Calculated properties

Crystal & Case & Functional & Remark & Transition level above valence band of amorphous ZrO2 (0/-1) [eV] \\
\hline
interstitial O near the interface of amorphous ZrO2 on amorphous Al2O3 & 0.9 Å into the amorphous Al2O3 from interface 1, bonded to 2 Al + 1 Zr at charge +2, bonded to 3 Al at charge -2 & HISS & one site in one model; a metastable level in HSE06; the defect moves or rebonds away from this site; its depth differs with its charge; the same calculation in HSE06 missed its lab check & 3.88 \\